tetragonal CuMo8 (I4/mmm) was studied in PET-OMat-S (machine-learned potential), where its elastic constant C44 equals 50.40 GPa, its Poisson's ratio (Hill average) equals 0.378, its longitudinal speed of sound in a polycrystal equals 5.496 km/s, its transverse speed of sound in a polycrystal equals 2.431 km/s and its elastic Debye temperature equals 328.0 K.
rhombohedral Cr2Hf2C3 (R3m) was studied in TASK (remark: doubtful: the average over energy may be far from the value at the Fermi level itself, and can even change the other way), where its density of states within about 0.2 eV of the Fermi level equals 0.214 states/eV per atom.
zircon-type LuVO4 (I41/amd) was studied in r2SCAN, where its shear modulus (Hill average) equals 56.84 GPa, its Young's modulus (Hill average) equals 151.5 GPa, its elastic constant C11 equals 275.3 GPa, its elastic constant C12 equals 56.58 GPa and its elastic constant C13 equals 94.08 GPa.
Within SevenNet-0 (machine-learned potential), Ag8Sn3 (C2/m) is found to have a shear modulus (Hill average) of 9.21 GPa, a Young's modulus (Hill average) of 26.44 GPa, a Poisson's ratio (Hill average) of 0.435, a longitudinal speed of sound in a polycrystal of 2.933 km/s, a transverse speed of sound in a polycrystal of 0.996 km/s and an elastic Debye temperature of 124.6 K.
monoclinic RuCuAl4 (C2/m) was studied in LDA, where its formation energy equals -0.36 eV per atom.
trigonal Ta3Mn8Cd (P3m1) was studied in MACE-MPA-0 (machine-learned potential), where its elastic constant C44 equals 60.30 GPa, its Poisson's ratio (Hill average) equals 0.349, its longitudinal speed of sound in a polycrystal equals 4.984 km/s, its transverse speed of sound in a polycrystal equals 2.399 km/s and its elastic Debye temperature equals 339.3 K.
orthorhombic MnFePtCo (Imm2) (ε_[100] = -1.2%, uniaxial) was studied in HSE06 (remark: doubtful: it relaxed to a cell whose proportions differ from the given one's by over 8%), where its calculated band gap equals 0.00 eV.
Within PBEsol, Hg3Zn5S7Se (P3m1) is found to have an electron effective mass of 0.08 electron masses.